Simulation summary

At the r2SCAN+rVV10 level, orthorhombic Ag2CuI3 (No. 36) shows a mean Bader charge on silver atoms of 0.33 e, a mean Bader charge on copper atoms of 0.38 e and a mean Bader charge on iodine atoms of -0.35 e.

According to r2SCAN+rVV10, C2H6BaN4O5 (P21/c) has a heat of formation of -1.0 eV per atom.